First-principles data

According to DFT-PBEsol, B2AsP (space group Pmc21) has an excess enthalpy over a mechanical mixture of P63mc BP and P63mc BAs of 8.009 meV/atom.